Calculated properties

1. Si (Fd-3m) with Ti on 0.781% of the Si sites (3.9×10²⁰ cm⁻³), periodic array of neutral dopants, at the undoped r2SCAN lattice, no spin-orbit coupling: LAK on r2SCAN geometries (remark: not checked against measurements) ΔE_VBM (doped minus undoped, host cores aligned) -0.043 eV, spectral weight PKm(k) of the valence band edge state 95 %, Ti share of the VB edge 6.2 %, energy shift of the bottom of the conduction band on doping, with the cores of the host atoms lined up -0.114 eV, unfolded spectral weight of the conduction band minimum 52 %, Ti character of the CBM 55 %
2. MoC [P-6m2], Ir migration by the vacancy mechanism, on C's site, paired with a vacancy of C: optB86b-vdW on r2SCAN geometries (remark: the same calculation in r2SCAN missed its lab check; may not be converged with the cell's size; an upper bound) Q at fixed vacancy concentration 1.91 eV